Compound	Symmetry	Theory	Average volume per atom [Å3/atom]
monoclinic indium hafnium niobium oxide (InHf<sub>2</sub>NbO<sub>8</sub>)	P2, no. 3	r2SCANh	12.1